Computed values

## Mg6IrZn (space group I4/mmm)
HSE12s results
density of states N(E) averaged over approximately EF ± 0.4 eV: 0.262 states/eV per atom